Calculated properties

r²SCAN+rVV10 predicts that bis(ethylbenzene)molybdenum adsorbed on a full inhibitor layer of butylphosphonic acid (bound by BuPO3H2 → PC4H10O3* + ½ H2; 5.4 per nm²), less one molecule per cell, on clean W(110) (simulation cell cross-section 1.48 nm²) (remark: the reference layer relaxed to a lower form) has a shortest distance from the molecule's H to an inhibitor's C of 2.65 Å, a height of the precursor's Mo above the undisturbed layer's top heavy atom of 3.0 Å and a net Bader charge of the adsorbed molecule of 0.01 e.
PBEsol (partly with r²SCAN force constants) + T-matrix and Boltzmann transport gives the oxygen monovacancy (V_O) in ZnInGaO₄ in R3m (ordered model, O site with 3 Ga and 1 Zn nearest neighbors, neutral defect density 1e20 cm⁻³, isotropic average) (remark: the same calculation in r2SCAN missed its lab check; the real, disordered material conducts heat much less well; probably a little high, from the phonon mesh; a lower structure may have been missed; this charge state may not be the stable one) a reduction of the lattice thermal conductivity at 300 K of 15 % and an added thermal resistivity at 300 K of 7.6 m K/kW.
harmonic transition-state theory on r²SCAN+rVV10//rev-vdW-DF2 predicts that the step in which adsorbed CH₂CHCHO and adsorbed O react to give adsorbed CHCHCHO and adsorbed OH on Cu(111) (remark: the same calculation in rev-vdW-DF2 missed its lab check on barriers) has a log10 of the forward rate constant in s⁻¹ (200 °C, per site at unit coverages) of 2.9, a log10 of the forward rate constant in s⁻¹ (300 °C, per site at unit coverages) of 4.7, a log10 of the forward rate constant in s⁻¹ (400 °C, per site at unit coverages) of 6.0 and a log10 of the backward rate constant in s⁻¹ (300 °C, per site at unit coverages) of 4.1.
harmonic transition-state theory on r²SCAN+rVV10//rev-vdW-DF2 gives the surface reaction cyclo[CH(SiH₃)CHCHCHCH]* → (C5H5)* + SiH₃* over the Si-terminated (110) plane of Mo₃Si (remark: the same calculation in rev-vdW-DF2 missed its lab check on barriers) a log10 of the forward rate constant in s⁻¹ (200 °C) of 10.0, a log10 of the forward rate constant in s⁻¹ (300 °C) of 10.7, a log10 of the forward rate constant in s⁻¹ (400 °C) of 11.2, a log10 of the backward rate constant in s⁻¹ (300 °C, per site at unit coverages) of 9.2 and a log10 of the reaction probability per collision from the gas (300 °C) of 0.0.
HSE06 predicts that nitrogen incorporated in place of oxygen in an amorphous oxide of In, Ga and Zn in the atomic ratio 1:1:2 (fourfold O site in the pristine host, with Ga at 1.83 Å and Zn at 1.95, 1.97 and 2.05 Å) (remark: a learned potential made the glass; not checked against measurements, and a related check on crystals missed; one site in one model) has a transition level above valence band (+1/-1) of 1.16 eV.
PBEsol on r²SCAN+rVV10 geometries gives (001)-oriented polar orthorhombic Hf₀.₅Zr₀.₅O₂ (space group Pca2_1) between short-circuited (110)-oriented tungsten electrodes (8 cation planes thick, ordered alloy, bcc W strained to fit the film, abrupt single-domain model, polarization counted from cubic fluorite, with 1 O added for each outermost cation at its top interface, polarized away from the top interface) (remark: not checked against measurements) an out-of-plane electric field in the film (negative if it opposes the polarization) of -1.0 MV/cm.
r2SCAN predicts that an O atom (bonded to 2 Ga and 1 Zn; 2.61 Å from the defect) at interstitial H (charge +1; as a hydroxyl; nearest metals Zn at 2.4 Å, Zn at 2.5 Å, Zn at 2.7 Å, Ga at 3.1 Å and Ga at 3.1 Å) in amorphous InGaZnO_x (In/Ga/Zn molar ratio 1/2/1) (remark: such values missed their lab check; a learned potential made the glass) has a quadrupole coupling C_Q of ¹⁷O of 5.92 MHz and a field-gradient asymmetry η of 0.55.
harmonic transition-state theory on rev-vdW-DF2 predicts that C₂H₅* dissociation to C₂H₄* and H* on the Mo/N termination of β-Mo₂N(001) (remark: this method missed its lab check on barriers) has a log10 of the forward rate constant in s⁻¹ (200 °C) of 9.7, a log10 of the forward rate constant in s⁻¹ (300 °C) of 10.3, a log10 of the forward rate constant in s⁻¹ (400 °C) of 10.7 and a log10 of the backward rate constant in s⁻¹ (300 °C, per site at unit coverages) of 4.9.